compound & symmetry & case & theory & remark & result & measured \\
\hline
Au$_{2}$ZnGa$_{2}$ & P6$_{3}$/mmc, hexagonal & silver dopant on a gold site, 1/12 substitution & r2SCAN & - & lattice constant a 4.039 angstrom; unit-cell parameter c 13.18 angstrom; ⟨d$_{NN}$⟩ (dopant site, 8-fold coordination) 2.684 angstrom; change in average atomic volume 0.122 % & - \\
Zr$_{2}$MoCu & P4/mmm, tetragonal & - & LDA & - & electronic DOS in a window of about ±0.2 eV centered on the Fermi energy 0.911 states/eV per atom; average Fermi velocity 3.582 10⁵ m/s & - \\
La$_{3}$CuAl$_{3}$Si$_{2}$ & P31m, trigonal & neutral copper self-interstitial, 27-atom supercell, elemental reference states & PET-MAD-S 1.6 (machine-learned potential) & - & formation enthalpy 1.34 eV & - \\
Cd3HgZn2S6 & P3m1 & Ga substituting for Cd (site 1 of 3), 1 in 12 & PBEsol & - & substitution energy 0.62 eV & - \\
SnSbTe$_{3}$ & P2$_{1}$/m, monoclinic & 2D form, 1 layer thick & LDA & - & electronic DOS in a window of about ±0.2 eV centered on the Fermi energy 0.480 states/eV per atom & - \\
(100)-oriented YNi$_{2}$Al$_{2}$ surface & I4/mmm, tetragonal & 4.0 Å thick & HSE06 & - & work function 3.74 eV & - \\
ZrMn$_{6}$AlIn$_{3}$Sn$_{2}$ & P$\bar{6}$m2, hexagonal & - & r2SCAN & - & mass per unit volume 7.032 g/cm^3; mean nearest-neighbour distance 2.770 angstrom; lattice constant a 5.555 angstrom; unit-cell parameter c 9.099 angstrom; average bond length from Sn to its 6 closest atoms 2.882 angstrom; average bond length from In to its 6 closest atoms 2.842 angstrom & - \\
CdHgZn$_{2}$Te$_{4}$ & Pm, monoclinic & - & LDA & - & mean atomic volume 29.7 Å3/atom & - \\
Ba2CaNbO6 & C2/m & - & MACE-MPA-0 (machine-learned potential) & - & ΔE$_{f}$ -2.83 eV/atom & - \\
CaHfNi$_{2}$ & P4/mmm, tetragonal & - & SevenNet-0 (machine-learned potential) & - & bulk modulus K 70 GPa & - \\
CdCo$_{2}$F$_{6}$ & P$\bar{3}$1m, trigonal & aluminum dopant on a cobalt site, 1/6 substitution & r2SCAN & - & substitution energy -3.94 eV & - \\
Sc$_{2}$Zr$_{2}$BiAs & I4mm, tetragonal & - & HSE06 & - & electronic DOS in a window of about ±0.4 eV centered on the Fermi energy 0.715 states/eV per atom & - \\
Ca$_{2}$ZnNAs & P4/mmm, tetragonal & silicon dopant on an arsenic site, 1/6 substitution & PET-OMat-S (machine-learned potential) & - & substitution energy 1.89 eV & - \\
CrRhPtPd & P4mm, tetragonal & - & PBEsol & - & electronic DOS in a window of about ±0.4 eV centered on the Fermi energy 0.974 states/eV per atom; largest atomic spin magnetic moment 1.530 μB & - \\
KTlCl$_{2}$ & Fm$\bar{3}$m, cubic & - & PET-OMat-S (machine-learned potential) & - & mean atomic volume 29.1 Å3/atom & - \\
ordered ZnTe$_{0.25}$Se$_{0.75}$ & R$\bar{3}$m, rhombohedral & - & rVV10 & - & bulk modulus K 28 GPa & - \\
V$_{10}$Co & C2/m, monoclinic & - & SevenNet-l3i5 (machine-learned potential) & - & mean atomic volume 13.2 Å3/atom & - \\
CuInS$_{2}$ (copper indium sulfide) & R3m, rhombohedral & (11$\bar{2}$0) face, 3.9 Å thick & GW (G₀W₀@r2SCAN) & - & theoretical minimum direct band gap 3.181 eV & bulk CuInS2 (chalcopyrite, I-42d): band gap = 1.5 eV (298 K) \\
Cs$_{2}$O$_{8}$IBr & I$\bar{4}$m2, tetragonal & - & HSE06 & - & mean atomic volume 22.1 Å3/atom & - \\
MgCoGe & P4/nmm & Rh substituting for Co, 1 in 8 & MACE-MPA-0 (machine-learned potential) & - & substitution energy -0.80 eV & - \\
Y$_{8}$CGe$_{3}$Te$_{4}$ & R$\bar{3}$m, rhombohedral & antimony dopant on a germanium site, 1/6 substitution & LDA & doubtful: it includes the strain energy of another functional's geometry & substitution energy -0.58 eV & - \\
ordered Ga$_{2}$Se$_{1.5}$Te$_{1.5}$ & Cm, monoclinic & neutral vacancy on the selenium sublattice (site 2 of 3), 30 atoms per supercell & r2SCAN & - & avg. 1NN radial relaxation around the defect (+ outward, − inward) 0.149 angstrom; maximum displacement of a host atom from its unrelaxed position 1.558 angstrom & - \\
SrTa$_{4}$O$_{11}$ & P6$_{3}$22, hexagonal & iron dopant on a tantalum site (site 2 of 2), 1/8 substitution & TPSS & - & total spin magnetic moment of the cell 3 μB; largest atomic spin magnetic moment 2.277 μB & - \\
monoclinic HfZrTiS₆ & Cm & nanosheet, 1 layer thick & rVV10 & - & ΔE$_{f}$ -1.51 eV/atom & - \\
CoNiB$_{2}$ & Amm2, orthorhombic & - & r2SCAN & - & mean atomic volume 7.8 Å3/atom & - \\
(110)-oriented MgY$_{2}$Ag surface & P4/mmm, tetragonal & 5.2 Å thick & r2SCAN+SOC & - & electronic DOS in a window of about ±0.2 eV centered on the Fermi energy 1.216 states/eV per atom & - \\
PdCu4 & C2/m & (010) surface, 5.5 Å film & r2SCAN & doubtful & electronic DOS in a window of about ±0.2 eV centered on the Fermi energy 0.406 states/eV per atom & - \\
Cs$_{4}$Ta$_{3}$BiO$_{12}$ & Im$\bar{3}$m, cubic & - & MACE-MPA-0 (machine-learned potential) & - & modulus of rigidity (Hill average) 78.48 GPa; Hill-averaged Young's modulus 183.8 GPa; elastic modulus C$_{11}$ 192.4 GPa; elastic modulus C$_{12}$ 43.63 GPa; elastic modulus C$_{44}$ 81.31 GPa; maximum zone-centre phonon frequency ω$_{max}$ of the modelled cell 696.5 1/cm & - \\
In4Bi2SeS7 & Cm & - & SevenNet-0 (machine-learned potential) & - & ΔE$_{f}$ -0.45 eV/atom & - \\
TiNb2Si6 & C222 & As substituting for Si (next to 4 Nb, 9 Si and 1 Ti), 1 in 24 & PBEsol & - & electronic DOS in a window of about ±0.4 eV centered on the Fermi energy 0.309 states/eV per atom & - \\
Hg$_{6}$ZnCd$_{5}$Se$_{4}$Te$_{8}$ & Fmm2, orthorhombic & - & Stillinger-Weber (force field) & - & bulk modulus K 47 GPa & - \\
Mg$_{3}$Cd$_{2}$ZnTe$_{6}$ & P$\bar{4}$m2, tetragonal & antimony dopant on a tellurium site (site 2 of 3), 1/24 substitution & r2SCAN & - & substitution energy 2.07 eV & - \\